Formula, Case, Functional, Remark, Result
bare (0001) β-Si3N4, "N atom (bonded to 2 C and Si, and to Si of the surface; N-C 1.49 to 1.51 Å, N-Si 2.13 Å, N-surface Si 1.81 Å) of intact adsorbed SiH2(NEt2)2, adsorbate coverage of 0.67 per nm²", PBEsol ΔSCF on r2SCAN+rVV10 geometries, "its lab check passed, but had no case like this; the surface is metastable, as it has a lower form; partly dissociated, with a bond stretched by over 18%; at best metastable, as a reacted form is lower", "core-level N 1s binding energy (from the vacuum level of the adsorbate-free surface, calibrated to one measured line) 404.82 eV; core-level N 1s binding-energy shift (relative to the substrate's own line) 2.00 eV"
bare Cu(111) surface, "C atom (bonded to 3 H and C; 3.5 Å above the adsorbate-free surface's top heavy atom; one of 2 alike) of intact adsorbed dicobalt hexacarbonyl tert-butylacetylene, adsorbate coverage of 0.67 per nm²", PBEsol ΔSCF on r2SCAN+rVV10 geometries, "its lab check passed, but had no case like this; partly dissociated, with a bond stretched by over 18%", "core-level C 1s binding energy (from the Fermi level, calibrated to one measured line) 283.95 eV"
decomposition of adsorbed Si2H6 to adsorbed SiH3SiH2 and adsorbed H on silicon-terminated tetragonal WSi2(112) with 9.6 extra silicon atoms preadsorbed per square nanometer, slab cell with a surface area of 1.24 nm², r2SCAN+rVV10//rev-vdW-DF2, not checked against measurements; the surface itself rearranges, reaction energy (each species adsorbed separately) -1.12 eV
the reaction AlHI2* → AlHI* + I* on Al/Cu-terminated θ-CuAl2(101), -, RPBE//rev-vdW-DF2, -, activation barrier from the adsorbed reactant 0.01 eV; energy of the transition state relative to the gas-phase reactant -0.87 eV
molybdenum segregated at the Ru(0001)∥TiN(001) coincidence interface, "A = 1.01 nm² per solute, coincidence lattice of 16:11 surface meshes, azimuthal rotation 4.3°, TiN strained by 3.1% and -0.2%", DFT-PBEsol, "the same calculation in r2SCAN missed its lab check; an idealized interface, with no sites tried inside the TiN", Rice-Wang change in the work of separation per solute atom (negative if embrittling) (solute on the Ru fracture surface) -0.07 eV
"bare tetragonal SrTiO3(001), SrO-ended", "ordered monolayer of the sulfonic acid C18H38O3S (R-SO3H → RSO3* + H*, R = octadecyl, H* on a surface anion), Γ = 3.3 molecules nm⁻², 1/cell", rev-vdW-DF2, -, number of gauche bonds in the tails 0 per cell; mean number of bonds to the surface 4 per molecule; mean bond length from the molecule's O to the surface's Sr 2.75 Å
bare Ir(111) surface, "Cl atom (in Cl3Mo; bonded to Mo) of the adsorbed product of the step MoCl4* → MoCl3* + Cl* (earlier: MoCl5 dissociates at its bond to Cl), adsorbate coverage of 0.98 per nm²", RPBE ΔSCF on r2SCAN+rVV10 geometries, "its lab check passed, but had no case like this; the product may have lower forms; a charge-transfer final state, so the main line may lie higher", "core-level Cl 2p3/2 binding energy (from the Fermi level, calibrated to one measured line) 197.48 eV"
a-In-Zn-O (cation ratio In:Zn = 1:2), "Zn atom (bonded to 4 O; 2.61 Å from the defect) at interstitial H (charge +1; as a hydroxyl; nearest metals Zn at 2.3 Å, Zn at 2.4 Å, Zn at 2.6 Å, Zn at 2.6 Å and Zn at 2.6 Å)", HSE06 on r2SCAN geometries, such values missed their lab check; a learned potential made the glass, quadrupole coupling C_Q of ⁶⁷Zn 25.8 MHz